Computed values

SevenNet-0 (machine-learned potential) run on Mo3N2Ti(100) surface [Imm2], 6.4 Å thick film finished: surface energy = 1.80 J/m2
DFT-LDA run on tantalum monophosphide (TaP) [P-6m2], (11-20) surface, 6.6 Å thick film finished: workfunction = 4.49 eV
MACE-MPA-0 (machine-learned potential) run on BaCCd2Se [P3m1], neutral Cd vacancy (V_Cd) (3-fold site), biaxial ε_∥ = -1%, (0001) plane in the ordered lattice's basis, cell size 30 atoms, μ_i at pure-element values finished: formation energy E_f = 0.35 eV
PET-OMAD-S (machine-learned potential) run on AuIn2Sn2 [Fmm2] (remark: doubtful) finished: cell volume per atom = 23.8 Å^3/atom
r2SCAN meta-GGA run on PdSn4(001) surface [Ccce], 9.6 Å thick film (remark: doubtful: it includes the strain energy of another functional's geometry) finished: surface energy = 0.65 J/m2
PET-OMat-S (machine-learned potential) run on Ge2NiPd [Pmn2_1] finished: lowest optical phonon frequency at Γ (imaginary shown as negative) = 82.85 1/cm
rSCAN run on anti-K2NiF4-type As2Ca4O, Sn-for-As substitution (Sn_As), Sn doping level: 10% finished: net spin magnetic moment per cell = 1 Bohr magnetons, largest local magnetic moment (spin contribution) = 0.380 Bohr magnetons
DFT (PBE) run on BiSbSeS2, sheet finished: mean nearest-neighbour (NN) spacing = 2.728 Å, thickness excluding van der Waals radii = 6.974 Å, lattice constant a = 6.976 Å, b = 7.000 Å, mean interatomic distance between sulfur and its 3 nearest neighbouring atoms = 2.785 Å, mean interatomic distance between selenium and its 3 nearest neighbouring atoms = 2.899 Å
r2SCAN meta-GGA run on marcasite ruthenium diphosphide, Co-for-Ru substitution (Co_Ru), Co doping level: 12.5% finished: calculated largest spacing between adjacent energy levels near the Fermi level = 0.281 eV, calculated energy gap between occupied and unoccupied states = 0.281 eV; vs experiment: undoped RuP2 (Pnnm): optical gap 1.0 eV (298 K, approximate, sintered sample, diffuse reflectance)
DFT (PBE) run on Ge3N8Si3 [Pm], neutral N vacancy (V_N) (site 5 of 8), 28-atom supercell (remark: doubtful) finished: net spin magnetic moment per cell = 0.167 Bohr magnetons, largest local magnetic moment (spin contribution) = 0.024 Bohr magnetons
DFT (PBEsol) run on AlLa3 [Pm-3m] finished: DOS near E_F (about ±0.4 eV) = 1.131 states/eV per atom
DFT-LDA run on GeSc2SeTe3 [Imm2], (010) surface, 11.6 Å film finished: calculated min. direct gap = 0.762 eV
PET-OMAD-S (machine-learned potential) run on Cd4S5Zn [Cm] finished: ΔE_f = -0.66 eV/atom
r²SCAN+D4 run on Sb2Zn(001) surface [Pa-3], 6.6 Å thick film finished: workfunction = 4.82 eV
DFT (PBE) run on As2CaZn2(10-11) surface [P-3m1], 12.9 Å thick film finished: surface energy = 0.70 J/m2
SCAN run on full-Heusler Co2SnV finished: largest local magnetic moment (spin contribution) = 1.228 Bohr magnetons
PBE+D3(BJ) run on 4H-plumbous iodide, 2D form, 3 monolayers finished: electron effective mass = 0.25 m0
DFT (PBE) run on LiO2Ti [I4_1/amd], neutral C interstitial defect (C_i), 32-atom supercell finished: DOS near E_F (about ±0.4 eV) = 0.293 states/eV per atom
PET-OMAD-S (machine-learned potential) run on As2Pd2Sr [P2/m], Zn-for-Pd substitution (Zn_Pd), on 1 of 12 sublattice sites finished: energy of substitution = 0.47 eV
DFT (PBEsol) run on rutile germanium(IV) oxide(001) surface, 7.2 Å thick film finished: IP = 7.00 eV
DFT (PBEsol) run on YScAl2N4 [P2/m], neutral Y vacancy, 32-atom cell finished: mean outward displacement of first-shell atoms from the defect site = 0.039 Å, max. displacement of host atoms = 0.143 Å
SevenNet-l3i5 (machine-learned potential) run on SSe3TeZn5(010) surface [Imm2], 8.0 Å thick film finished: surface energy = 0.31 J/m2
DFT (PBE) run on Al4Ti, slab cut parallel to the (100) plane, approximately 11 Å thick, {210} in cubic notation, with ruthenium replacing the outermost aluminum finished: mean nearest-neighbour (NN) spacing = 2.594 Å, thickness excluding van der Waals radii = 9.091 Å, nearest-neighbour distance from a substitution site to the rest of the slab = 2.489 Å
r2SCAN meta-GGA run on α-quartz-type beryllium difluoride(0001) surface, 7.0 Å thick film finished: surface energy = 0.95 J/m2
DFT (PBE) run on AlB4GaN6 [Cm] finished: calculated largest spacing between adjacent energy levels near the Fermi level = 4.252 eV, calculated energy gap between occupied and unoccupied states = 4.252 eV
MACE-MPA-0 (machine-learned potential) run on Si2CGe [P3m1], As substituting for C, 1 in 9 finished: energy of substitution = -0.16 eV
optB88-vdW run on HfSTe [P3m1], I substituting for S, 1 in 9 (remark: doubtful) finished: DOS near E_F (about ±0.4 eV) = 0.233 states/eV per atom
DFT (PBEsol) run on MgHgZn2S4 [P3m1] finished: lattice constant a = 3.914 Å, c lattice constant = 12.98 Å, mass density = 4.667 g cm⁻³, mean nearest-neighbour (NN) spacing = 2.376 Å, shortest interatomic distance = 2.316 Å
DFT (PBEsol) run on lithium chloride (LiCl) [R-3m], at a (111) biaxial strain of +1% finished: lattice constant a = 3.614 Å, c lattice constant = 8.719 Å
DFT (PBEsol) run on SnSi7 [P-43m], neutral Sn-on-Si antisite (next to 4 Si), 32-atom cell, Sn-rich finished: formation energy E_f = 0.42 eV
HSE06@PBE run on fluorite cadmium difluoride(110) surface [Fm-3m], 7.7 Å thick film finished: E_vac − E_CBM = 4.33 eV; vs experiment: CdF2 (fluorite, Fm-3m): electron affinity 4 eV (single crystal, photoemission yield)
r2SCAN meta-GGA run on cubic trilithium bismuthide, Te-for-Bi substitution (Te_Bi), on 1 of 8 sublattice sites finished: lattice constant a = 6.715 Å, relative change in volume per atom = 0.619 %